When TaF adsorbed on Al-terminated Al3Ta(110) is calculated with rev-vdW-DF2, the shortest bond from adsorbate Ta to surface Al is 2.67 Å and the Ta-F bond length within the adsorbate is 1.88 Å.